{"formula": "bare α-Al2O3(0001)", "case": "surface Al atom (bonded to 3 O, and to Cl of the adsorbate; 0.4 Å above the adsorbate-free surface's top heavy atom; one of 2 alike) beside intact adsorbed AlMeCl2, coverage 0.73 per nm²", "xc": "r2SCAN ΔSCF on r2SCAN+rVV10 geometries", "remark": "its lab check passed, but had no case like this", "Al 2p3/2 core-level shift with respect to the substrate line [eV]": 0.40, "initial-state Al 2p3/2 chemical shift referenced to the substrate signal [eV]": 0.11, "final-state contribution to the Al 2p3/2 core-level shift relative to the substrate peak [eV]": 0.29}
{"formula": "AlN(10-10) surface with every topmost Al capped by one NH2 and every topmost N by one H", "case": "Al atom (in CH6AlN2; bonded to N and C, and to 2 N of the surface) of the adsorbed product of the step N-AlMe2* + N2H4 → N-AlMe(NHNH2)* + CH4 (earlier: AlMe3 monomer binds at N-H and loses Me as CH4), coverage 1.08 per nm²", "xc": "r2SCAN ΔSCF on r2SCAN+rVV10 geometries", "remark": "its lab check passed, but had no case like this; the product may have lower forms", "Al 2p3/2 core-level shift with respect to the substrate line [eV]": -0.14, "initial-state Al 2p3/2 chemical shift referenced to the substrate signal [eV]": -0.52, "final-state contribution to the Al 2p3/2 core-level shift relative to the substrate peak [eV]": 0.38}